First-principles data

When a neutral As-site vacancy ($\mathrm{V_{As}}$) (site 1 of 2) in Al$_2$As$_3$In$_2$P (space group Amm2, no. 38) (calculated in a cell of 32 atoms) is calculated with optB86b-vdW, the calculated widest band gap in the vicinity of the Fermi level is 0.547 eV and the calculated energy gap between occupied and unoccupied states is 0.000 eV.
When Ti4TaRu5 (space group P4/mmm) is calculated with MACE-MPA-0 (machine-learned potential), the shear modulus (VRH average) is 83.51 GPa, the E$_{VRH}$ is 223.4 GPa, the second-order elastic constant C$_{11}$ is 369.6 GPa, the second-order elastic constant C$_{12}$ is 143.3 GPa, the second-order elastic constant C$_{13}$ is 175.2 GPa and the second-order elastic constant C$_{33}$ is 337.1 GPa.
When substitutional Ir ($\mathrm{Ir_{Sn}}$) in alpha-elemental tin (space group Fd$\bar{3}$m, no. 227) (on 1 of 32 sublattice sites) is calculated with GGA-PBEsol, the substitutional energy is 1.45 eV.
We ran v2-sregTM on a C dopant on a N site (C_N) (site 1 of 4) in orthorhombic TiNbW₄N₆ (space group Pmm2) (substitution level 1/12) and found that its electronic density of states near the Fermi level (within about 0.4 eV) is 0.382 states/eV per atom.
When a (111) slab of PPd$_2$ (space group Fm$\bar{3}$m, no. 225) (9.8 Å thin film) is calculated with r²SCAN, the surface formation energy is 0.79 J/m2.
We ran LDA on the (001) surface of AgAsS (space group Pnma) (8.9 Å film) (remark: doubtful: it includes the strain energy of another functional's geometry) and found that its surface formation energy is 0.91 J/m2.
We ran GAM on Se at the S position ($\mathrm{Se_{S}}$) (next to 3 Hg and 1 Zn) in HgS$_3$TeZn$_3$ (space group P3m1, no. 156) (on 1 of 12 sublattice sites) and found that its substitutional energy is 0.09 eV.
When a (001) slab of F$_3$Sn (space group Fm$\bar{3}$m, no. 225) (4.3 Å thin film) is calculated with HSE, the surface formation energy is 0.25 J/m2.
We ran PET-OMat-S (machine-learned potential) on a neutral Br-site vacancy ($\mathrm{V_{Br}}$) in AuBr$_4$Cl$_2$Cs$_2$Cu (space group I4/mmm, no. 139) (30-atom simulation cell, with respect to the elemental phases) and found that its defect formation enthalpy ΔH$_f$ is 1.07 eV.
We ran r2SCAN+rVV10 on a (11$\bar{2}$0) slab of Cl$_6$InNiRb (space group P312, no. 149) (6.3 Å thin film) and found that its conduction band minimum below the vacuum level is 5.07 eV.
When a (11$\bar{2}$0) slab of NdRbS$_2$ (space group R$\bar{3}$m, no. 166) (4.1 Å thin film) is calculated with PBEsol+SOC, the max. atomic spin moment m$_s$ is 2.842 μB and the maximum magnitude of the site-projected orbital moment is 1.783 μB.
We ran HSE06+D3 on a sheet of ScSb5Se3Te6 (space group Cm) (1 layer) (remark: doubtful) and found that its ionization potential (IP) is 5.38 eV.
We ran HSE on a (10$\bar{1}$0) slab of cesium manganese tribromide (space group P6$_3$/mmc, no. 194) (19.6 Å thin film) (remark: not the ground state) and found that its surface formation energy is 0.08 J/m2.
When a neutral Ga-site vacancy ($\mathrm{V_{Ga}}$) in Ga$_2$Se$_2$SrTe$_2$ (space group Cccm, no. 66) (28-atom simulation cell, with respect to the elemental phases) is calculated with r²SCAN (remark: doubtful: it includes the strain energy of another functional's geometry), the defect formation enthalpy ΔH$_f$ is 3.09 eV.
When a (100) slab of B$_2$CRh$_2$Y (space group I4/mmm, no. 139) (3.7 Å thin film) is calculated with r2SCAN+SOC, the work function φ is 4.14 eV.
When CaHOAt (space group C2/m) is calculated with r²SCAN, the calculated band gap E$_g$ is 3.18 eV.